perovskite-type NaTaO3, (001) film at -2% biaxial strain, space group Pnma, pseudocubic axes a ≤ b
functional: DFT-PBEsol
remark: the same calculation in r2SCAN+rVV10 missed its lab check; r2SCAN+rVV10 missed a lab check of how strain shifts anatase's soft mode; the soft mode is very sensitive to the pseudopotentials
soft-mode frequency along the a axis: 98 cm-1
polar soft-mode frequency ωSM along b: 98 cm-1
wavenumber of the soft transverse optical phonon polarised along c: 19 cm-1
a-axis soft-mode contribution normalized to the a-axis ionic dielectric constant: 0.31
fractional soft-mode contribution to ε_ion along b: 0.31
soft-mode fraction of the ionic dielectric constant along c: 0.99

aqueous cleavage of the Ga-O bond of Ga(OH)2(H2O)-OSn(OH)3 (a cluster model of an oxide of In, Ga, Zn or Sn, such as IGZO or ITO) by HF2⁻, 3 further explicit waters, etchant at 1 mol/L, a path on which the metal first binds the new group
functional: LC-ωPBE-D3(BJ)/SMD//B3LYP-D4
remark: this method missed its lab check; includes the metal's uptake of water; the metal may hold too few waters; forms with a further bridge, which can be much lower, were left out
free energy of the pre-reaction complex with respect to the isolated reactants at 25 °C: -58.6 kJ/mol
free energy of TS1 (Ga–F formation with H transfer) relative to the isolated reactants at 25 °C: -49.7 kJ/mol
relative Gibbs energy ΔG of the intermediate (bond uncleaved, incoming non-water group bound to the metal, 25 °C, separated reactants as zero): -70.7 kJ/mol
G_rel(TS2) at 25 °C (Ga–O bond rupture, isolated reactants = 0): -51.9 kJ/mol
Gibbs energy ΔG of the post-reactive complex relative to the reactants at infinite separation (25 °C): -77.7 kJ/mol

P42/mnm phase of SnO2 in which fluorine substitutes for 1.04% of the oxygen atoms (5.7×10²⁰ dopants per cm³), periodic array of neutral dopants, at the undoped r2SCAN lattice, no spin-orbit coupling
functional: TASK on r²SCAN geometries
remark: the same calculation in HSE06 missed its lab check
calculated carrier-induced bandgap shift at matched electron density (undoped host, uniform neutralising background): -0.010 eV
upward shift of the absorption onset energy (pristine host, same electron density, uniform neutralising background): 0.949 eV
optical effective mass for the same electron doping modelled by a uniform neutralising background instead of dopants: 0.357 m_e
bare free-carrier plasmon energy of the impurity-free host with the same number of added electrons in jellium: 1.49 eV

h-boron nitride, complex formed by interstitial H and interstitial H (H_i–H_i), at the measured lattice, charge -1, spin 1/2, about C2h symmetry, nucleus: N with 3 B at 1.44 to 1.46 Å, 3.15 Å from the atom with the most spin, mean of 4 alike
functional: DD-PBE0 on HSE06 geometries
remark: this charge is never the stable one
a_iso(¹⁴N): 0.09 MHz
nitrogen-14 anisotropic hyperfine parameter (A∥ − a)/2: 0.27 MHz
¹⁴N nuclear quadrupole coupling constant: -0.19 MHz
Voronoi spin population of the atom: 0.004 electrons

H-doped Σ3 (111)[1-10] symmetric tilt grain boundary in bcc W, one solute atom per 0.70 nm²
functional: DFT-PBEsol
remark: only its sign in r2SCAN was checked against measurements
Rice-Wang strengthening energy per solute atom (positive = strengthening, negative = embrittling), solute in its most stable site on either fracture surface: -0.33 eV

cubic CoAl (cobalt aluminide) (space group Pm-3m, cubic), unsupported (110) film with a thickness of 1.2 nm, made, 6 atomic layers, with 8.9 H atoms/nm² adsorbed in an ordered layer on the top face
functional: DFT-PBEsol
relaxed interlayer distance between layers 1 and 2 from the top: 2.019 Å
relaxed interlayer distance between layers 2 and 3 from the top: 1.993 Å
relaxed interlayer distance between layers 3 and 4 from the top: 1.998 Å

the reaction CHCHCHC* → CCHCHC* + H* on Co(0001)
functional: r²SCAN+rVV10//rev-vdW-DF2
remark: not checked against measurements; its magnetic state may differ from rev-vdW-DF2's
energy change of the surface reaction, each species adsorbed on its own: 0.06 eV

monoclinic P21/c ZrO2 co-doped with Y (3.12%) and V (3.12%) on the cation sublattice, stress-free, one quasi-random Zr30YVO64 cell
functional: DFT-r2SCAN
remark: not checked against measurements
direction-averaged optical permittivity: 4.91

(110) face of bare molybdenum, ordered monolayer of the carboxylic acid C12H24O3 (R-COOH → RCOO* + ½ H2, R = 11-hydroxyundecyl), 4.09 molecules per nm², 2 per cell
functional: rev-vdW-DF2
remark: not checked against measurements; a carboxylate has bent over, and binds through its carbon too
energy change per molecule on reaction of the gas with the uncoated surface (negative if energy is released): -3.24 eV
reaction energy per unit area relative to the uncoated surface and gas-phase molecules (negative = favorable): -13.3 eV/nm²

wurtzite zinc(II) oxide (space group P6_3mc, hexagonal), complex formed by S at the O position and Sn at the Zn position (S_O–Sn_Zn), charge +2, C3v symmetry, local vibrational mode: the 2nd highest of 2 found about its light atoms, 2-fold degenerate, in a phonon gap
functional: PBEsol at r²SCAN's lattice
remark: its lab check passed, but had no case like this; further local modes may be missing
wave number within the harmonic approximation: 322 cm-1

(100) face of bare copper, ordered monolayer of the amine C4H11N (R-NH2 → RNH2*, R = butyl), 3.94 molecules per nm², 1 per cell
functional: r²SCAN+rVV10 on rev-vdW-DF2 geometries
remark: not checked against measurements
energy change per molecule on reaction of the gas with the uncoated surface (negative if energy is released): -1.12 eV
work function Φ of the uncoated substrate: 4.66 eV

diamond cubic silicon, interstitial Ir (Ir_i), charge 0, spin 1/2, about Cs symmetry, nucleus: Si with 4 Si at 2.36 to 2.37 Å, 5.95 Å from the atom with the most spin, mean of 2 alike
functional: DFT-HSE06
Voronoi spin population of the atom: 0.014 electrons
local s-channel spin population (PAW-sphere projection): 0.001 electrons
p-projected spin magnetization within the atom's PAW sphere: 0.006 electrons
d-orbital spin population in the atom's PAW sphere: 0.001 electrons

m-hafnia, Re at the Hf position (Re_Hf), net spin 1 μB at charge -4 and 0 μB at charge -5
functional: DD-r²SCAN
remark: an unsure charge correction; such values missed their lab check
vertical PL energy, conduction band electron captured by the defect at q = -4: 0.11 eV
vertical electron photoionization energy of the defect in charge state -5: 1.77 eV

Al(111) bearing 0.9 terrace H per nm², etch step *AlH + *H → AlH2(g) (the Al is an adatom, and takes H from the terrace), 1.10 nm² cell
functional: rev-vdW-DF2//r²SCAN+rVV10
remark: not checked against measurements; the open-shell product is less sure; the saddle may be that of another motion
Ea,overall (largest rise from any state to a later one, incl. desorption): 2.32 eV

a single Si adatom on bare GaN(10-10)
functional: r²SCAN+rVV10
remark: this method missed its lab check on barriers; the adatom is metastable, as it's lower once it enters or rearranges the surface
lowest hopping diffusion barrier: 0.467 eV

a-InGaZnO4 cooled at a rate of 270 × 10¹² K/s, O atom (neighbours Ga at 1.86 Å (which has 4 O), Zn at 2.05 Å (5 O), Ga at 2.06 Å (3 O), In at 2.36 Å (5 O); 2.63 Å from the defect) at an O vacancy (charge 0; the missing O was bonded to 2 In, 1 Ga and 1 Zn; nearest metals Ga at 1.5 Å, Zn at 2.2 Å, In at 2.3 Å, In at 2.8 Å and Ga at 3.3 Å)
functional: LAK ΔSCF on r²SCAN geometries
remark: not checked against measurements; a learned potential made the glass
XPS chemical shift ΔEb of the O 1s level relative to its mean in the defect-free film: -0.03 eV

a-In-Ga-O (cation ratio In:Ga = 1:1), In atom (neighbours O at 2.11, 2.12, 2.15, 2.16, 2.21 and 2.43 Å; nearest metal Ga at 2.94 Å; 4.99 Å from the defect) at an O vacancy (charge +1; the missing O was bonded to 1 In and 2 Ga; nearest metals Ga at 1.7 Å, In at 1.9 Å, Ga at 2.6 Å, Ga at 3.3 Å and In at 3.4 Å)
functional: HSE06 on r²SCAN geometries
remark: not checked against measurements; a learned potential made the glass; this method's Ga and In couplings were 30 to 70% too small in two measured radicals; the isotropic part lacks core polarization; this form is never the stable one in HSE06
a_iso(¹¹⁵In): 43.5 MHz
smallest-magnitude principal value of the ¹¹⁵In hyperfine tensor: 41.7 MHz
¹¹⁵In hyperfine interaction along the principal axis of second-strongest coupling: 41.9 MHz
largest-magnitude eigenvalue of the In-115 hyperfine matrix: 47.0 MHz

vitreous Si3N4, reaction Si-N + HF → Si-F + H-N of one molecule with one Si-N bond, at one 1.78 Å bond picked for a low transition state, with the attacked Si bonded to 4 N, and the leaving N to 3 Si at angles of 116° and 125° to the bond
functional: r²SCAN on r²SCAN+rVV10 geometries
remark: barely checked against measurements; a learned potential made the glass; probably about 0.2 eV too low, to judge by coupled cluster on molecules; the attacked bond doesn't fully break
energy of the activated complex relative to the free gas and the bare glass: 0.39 eV

Kr–Bi pair (neutral atoms, isolated), lowest electronic state found, relative to the separate atoms
functional: scalar-relativistic LDA
remark: not checked against measurements
interaction energy ΔE_int at 0.35 Å: 10171.0 eV
interaction energy ΔE_int at 0.4 Å: 7025.9 eV
interaction energy ΔE_int at 0.45 Å: 4945.9 eV
interaction energy ΔE_int at 0.5 Å: 3533.6 eV
interaction energy ΔE_int at 0.6 Å: 1932.4 eV
interaction energy ΔE_int at 0.7 Å: 1138.9 eV

AlN (wurtzite), Mg content 16.7% and Ta content 8.33% of cation sites, (0001) film at -3% biaxial strain, one quasi-random Al36Mg8Ta4N48 cell, single domain
functional: r²SCAN+rVV10
remark: this method missed its lab check
clamped-film piezoelectric coefficient d33,f along the film normal: 3.10 pm/V

germanium-I, substitutional Re dopant (Re_Ge), net spin 1 μB at charge 0 and 0 μB at charge -1
functional: HISS
generalized coordinate change ΔQ, charge states 0/-1: 0.94 amu^½ Å
largest atom displacement on changing charge state, 0/-1: 0.03 Å

a-In-Zn-O (cation ratio In:Zn = 5:1), O atom (bonded to 3 In and 1 Zn; 3.04 Å from the defect) at an O vacancy (charge +2; the missing O was bonded to 1 In and 2 Zn; nearest metals In at 2.4 Å, Zn at 2.4 Å, Zn at 2.7 Å, In at 3.6 Å and In at 3.7 Å)
functional: HSE06 on r²SCAN geometries
remark: such values missed their lab check; a learned potential made the glass
C_Q(¹⁷O): -1.96 MHz

clean (111)B surface of InAs with 2×2 reconstruction, reaction H2S(g) → SH* + H* (dissociative adsorption) at two atoms of one trimer (bare As and bare As), 1.92 nm² cell
functional: HSE06-D3(BJ)//r²SCAN+rVV10
remark: not checked against measurements
adsorption energy before reaction, E(adsorbed) − E(separated): -0.33 eV

amorphous In-Ga-Zn oxide (In:Ga:Zn = 5:1:6), In atom (bonded to 5 O at 2.08 to 2.28 Å), defect-free, quenched sample 3
functional: r²SCAN with semicore states
remark: such values missed their lab check, which had only other elements; a learned potential made the glass
C_Q(¹¹⁵In): -296 MHz

monoclinic zirconium dioxide (space group P2_1/c, monoclinic), oxygen–zirconium divacancy (Vac_O–Vac_Zr), charge -3, spin 1/2, on the O site with 3 Zr at a mean 2.09 Å, about C1 symmetry, nucleus: O with 4 Zr at 2.13 to 2.31 Å, 5.55 Å from the atom with the most spin
functional: PBEsol on HSE06 geometries
a_iso(¹⁷O): -5.36 MHz
electron–nuclear dipolar coupling constant T for ¹⁷O (A∥ = A_iso + 2T): -0.99 MHz
e²qQ/h for ¹⁷O: -0.86 MHz
Voronoi spin population of the atom: 0.009 electrons

clean (111) face of In2O3 in the bixbyite structure, etch step CF4(g) → CF3 (on 1 O) + F (on 2 In) (CF4 breaking its C-F bond), 1.78 nm² cell
functional: HSE06-D3(BJ)//r²SCAN+rVV10
remark: not checked against measurements
activation barrier relative to the adsorbed reactants: 2.36 eV
ETS (relative to separated reactants): 2.13 eV
reverse barrier: 4.26 eV
overall activation energy (maximum energy increase from any state to any subsequent state): 2.36 eV

NiAl (space group Pm-3m), free-standing 1.86 nm thick (100) film, 13 atomic layers, both faces Al-terminated
functional: DFT-r2SCAN
relaxed interlayer distance between layers 1 and 2 from the top: 1.323 Å
relaxed interlayer distance between layers 2 and 3 from the top: 1.493 Å
relaxed interlayer distance between layers 3 and 4 from the top: 1.441 Å

gas-phase reaction SiCl3N(C(CH3)(NCH3))(CH3) → SiCl3N(C(CH3)(N))(CH3) + CH3
functional: a collision-limit estimate on CCSD(T)//PBE0-D3(BJ) with Lindemann falloff
remark: not checked against measurements
log₁₀ kub (s⁻¹), upper bound at T = 300 °C and p(N2) = 100 Pa: -12.5

hexagonal palladium silicide, r2SCAN structure
functional: DFT-HSE06
specific Sharvin conductance, (0001) plane: 0.480 ×10¹⁵ S/m²
specific Sharvin conductance, (10-10) plane: 0.347 ×10¹⁵ S/m²
specific Sharvin conductance, (11-20) plane: 0.354 ×10¹⁵ S/m²
specific Sharvin conductance, (10-11) plane: 0.441 ×10¹⁵ S/m²

orthorhombic BaPtAs2 (space group Cmcm, orthorhombic), r2SCAN structure, axes c < a < b
functional: DFT-r2SCAN
⟨vF⟩: 6.99 ×10⁵ m/s

loss of NH3 from Rh(CO)(NH3) to give Rh(CO) in the gas phase
functional: ωB97M-V//ωB97X-D3(BJ)
remark: not checked against measurements
BDE at 0 K: 1.25 eV

the reaction Ir(EtCp)* + H* → Ir* + EtCpH* on Al/Ir-terminated IrAl(110), EtCpH: 1-ethylcyclopentadiene
functional: harmonic transition-state theory on optB88-vdW//rev-vdW-DF2
remark: the same calculation in rev-vdW-DF2 missed its lab check on barriers; a much lower path may exist; DFT didn't follow the whole path
lg(kf/s⁻¹) at 200 °C, site-normalised, unit coverages: -10.3
lg(kf/s⁻¹) at 300 °C, site-normalised, unit coverages: -6.4
lg(kf/s⁻¹) at 400 °C, site-normalised, unit coverages: -3.7
log10 of the site-normalized backward rate constant in s⁻¹ at unit coverages, 300 °C: 5.8